Computed values

isotropic Eliashberg theory in PBEsol predicts that LuNi2B2C (I4/mmm) has a superconducting transition temperature from isotropic Eliashberg theory of 9.9 K. In the lab, it shows a superconducting temperature of 15.5 K. strained cells' levels (r2SCAN, without spin-orbit coupling) gives BiCuBa2 (Fm-3m) (temperature: 300, bands: hse06, carriers: electrons, doping: 19) a deformation potential constant E1 for electrons of 2.9 eV.